Simulation summary

## CuErPt2 (P4/mmm), (111) surface plane
DFT-r2SCAN results
work function: 4.2 eV

## Sc4GeTe3 (Cmmm), (201) surface
DFT-r2SCAN results
work function: 3.5 eV

## Sr3LaMn2O8 (Amm2), (110) surface
DFT-r2SCAN results
work function: 2.9 eV

## Au3BaPd2 (P6/mmm), (11-21) surface plane
DFT-r2SCAN results
work function: 4.0 eV